Simulation summary

Calculations on interstitial C at the Σ27 35.4° asymmetric GB (1 -4 1)/(-11 -4 5) in fcc Rh (129 sites prescreened with a machine-learned potential, this one at rank 2 from the most stable, 1.09 solute atoms per square nanometre) with RPBE (remark: not checked against measurements) yield a ΔE_seg (reference: solute at its most stable site in bulk Rh, negative = favourable) of -0.82 eV.